Compound, Space group, Case, Theory, Remark, Result
monoclinic Cu2CdSiTeS3, "Cm, monoclinic", positive charge carriers (holes), r2SCAN+SOC, "The undoped crystal's own electrons and holes change the coefficient by 10 μV/K or more up to 10¹⁸ per cm³ at 900 K, and the second set's often at heavier doping and lower temperature too. Those values hang on the gap, and on giving electrons and holes the same relaxation time. r2SCAN usually makes a gap too narrow. HSE06 gives these bands a gap of 1.70 eV", absolute Seebeck coefficient S(T = 300 K) at doping level N = 1e+18 cm⁻³ 611 μV/K; absolute Seebeck coefficient S(T = 300 K) at doping level N = 1e+19 cm⁻³ 414 μV/K; absolute Seebeck coefficient S(T = 300 K) at doping level N = 1e+20 cm⁻³ 224 μV/K; absolute Seebeck coefficient S(T = 300 K) at doping level N = 1e+21 cm⁻³ 77 μV/K
tetragonal MgInGaSe4, "I-4, tetragonal", CB electrons, r2SCAN+SOC, -, absolute Seebeck coefficient S(T = 300 K) at doping level N = 1e+18 cm⁻³ -297 μV/K; absolute Seebeck coefficient S(T = 300 K) at doping level N = 1e+19 cm⁻³ -124 μV/K; absolute Seebeck coefficient S(T = 300 K) at doping level N = 1e+20 cm⁻³ -33 μV/K
orthorhombic Ca2TiO4, "Fddd, orthorhombic", positive charge carriers (holes), r2SCAN+SOC, -, absolute Seebeck coefficient S(T = 300 K) at doping level N = 1e+18 cm⁻³ 719 μV/K; absolute Seebeck coefficient S(T = 300 K) at doping level N = 1e+19 cm⁻³ 522 μV/K; absolute Seebeck coefficient S(T = 300 K) at doping level N = 1e+20 cm⁻³ 328 μV/K; absolute Seebeck coefficient S(T = 300 K) at doping level N = 1e+21 cm⁻³ 153 μV/K
scheelite-type BaWO4, "I41/a, tetragonal", positive charge carriers (holes), HSE06+SOC, -, absolute Seebeck coefficient S(T = 300 K) at doping level N = 1e+18 cm⁻³ 730 μV/K; absolute Seebeck coefficient S(T = 300 K) at doping level N = 1e+19 cm⁻³ 533 μV/K; absolute Seebeck coefficient S(T = 300 K) at doping level N = 1e+20 cm⁻³ 340 μV/K; absolute Seebeck coefficient S(T = 300 K) at doping level N = 1e+21 cm⁻³ 173 μV/K
cubic pyrochlore Ca2Ta2O7, -, CB electrons, r2SCAN+SOC, -, absolute Seebeck coefficient S(T = 300 K) at doping level N = 1e+18 cm⁻³ -551 μV/K; absolute Seebeck coefficient S(T = 300 K) at doping level N = 1e+19 cm⁻³ -356 μV/K; absolute Seebeck coefficient S(T = 300 K) at doping level N = 1e+20 cm⁻³ -183 μV/K; absolute Seebeck coefficient S(T = 300 K) at doping level N = 1e+21 cm⁻³ -83 μV/K
Ba3Te2Se, P-3m1, electrons, HSE06+SOC, -, absolute Seebeck coefficient S(T = 300 K) at doping level N = 1e+18 cm⁻³ -488 μV/K; absolute Seebeck coefficient S(T = 300 K) at doping level N = 1e+19 cm⁻³ -292 μV/K; absolute Seebeck coefficient S(T = 300 K) at doping level N = 1e+20 cm⁻³ -118 μV/K; absolute Seebeck coefficient S(T = 300 K) at doping level N = 1e+21 cm⁻³ -29 μV/K
monoclinic TaSb2, "C2/m, monoclinic", CB electrons, HSE06+SOC, -, absolute Seebeck coefficient S(T = 300 K) at doping level N = 1e+18 cm⁻³ -16 μV/K; absolute Seebeck coefficient S(T = 300 K) at doping level N = 1e+19 cm⁻³ -17 μV/K; absolute Seebeck coefficient S(T = 300 K) at doping level N = 1e+20 cm⁻³ -30 μV/K; absolute Seebeck coefficient S(T = 300 K) at doping level N = 1e+21 cm⁻³ -25 μV/K
rhombohedral Cs4CdSb2Cl12, "R-3m, rhombohedral", positive charge carriers (holes), HSE06+SOC, -, absolute Seebeck coefficient S(T = 300 K) at doping level N = 1e+18 cm⁻³ 645 μV/K; absolute Seebeck coefficient S(T = 300 K) at doping level N = 1e+19 cm⁻³ 447 μV/K; absolute Seebeck coefficient S(T = 300 K) at doping level N = 1e+20 cm⁻³ 250 μV/K; absolute Seebeck coefficient S(T = 300 K) at doping level N = 1e+21 cm⁻³ 55 μV/K
rhombohedral Ag3Bi3TiS8, "R-3m, rhombohedral", CB electrons, r2SCAN+SOC, "The undoped crystal's own electrons and holes change the coefficient by 10 μV/K or more up to 10¹⁹ per cm³ at 600 K and up to 10²⁰ at 900 K, and the second set's often at heavier doping and lower temperature too. Those values, of which some even have their sign reversed, hang on the gap, and on giving electrons and holes the same relaxation time. r2SCAN usually makes a gap too narrow. HSE06 gives these bands a gap of 0.89 eV", absolute Seebeck coefficient S(T = 300 K) at doping level N = 1e+18 cm⁻³ -742 μV/K; absolute Seebeck coefficient S(T = 300 K) at doping level N = 1e+19 cm⁻³ -544 μV/K; absolute Seebeck coefficient S(T = 300 K) at doping level N = 1e+20 cm⁻³ -349 μV/K; absolute Seebeck coefficient S(T = 300 K) at doping level N = 1e+21 cm⁻³ -168 μV/K
monoclinic Ba2AlH7, "C2/c, monoclinic", positive charge carriers (holes), r2SCAN+SOC, -, absolute Seebeck coefficient S(T = 300 K) at doping level N = 1e+18 cm⁻³ 647 μV/K; absolute Seebeck coefficient S(T = 300 K) at doping level N = 1e+19 cm⁻³ 450 μV/K; absolute Seebeck coefficient S(T = 300 K) at doping level N = 1e+20 cm⁻³ 260 μV/K; absolute Seebeck coefficient S(T = 300 K) at doping level N = 1e+21 cm⁻³ 102 μV/K
cubic Y3GaC, "Pm-3m, cubic", positive charge carriers (holes), HSE06+SOC, -, absolute Seebeck coefficient S(T = 300 K) at doping level N = 1e+18 cm⁻³ -33 μV/K; absolute Seebeck coefficient S(T = 300 K) at doping level N = 1e+19 cm⁻³ -30 μV/K; absolute Seebeck coefficient S(T = 300 K) at doping level N = 1e+20 cm⁻³ 8 μV/K; absolute Seebeck coefficient S(T = 300 K) at doping level N = 1e+21 cm⁻³ 41 μV/K
B20 RhSn, -, CB electrons, HSE06+SOC, -, absolute Seebeck coefficient S(T = 300 K) at doping level N = 1e+18 cm⁻³ 33 μV/K; absolute Seebeck coefficient S(T = 300 K) at doping level N = 1e+19 cm⁻³ 32 μV/K; absolute Seebeck coefficient S(T = 300 K) at doping level N = 1e+20 cm⁻³ 32 μV/K; absolute Seebeck coefficient S(T = 300 K) at doping level N = 1e+21 cm⁻³ -18 μV/K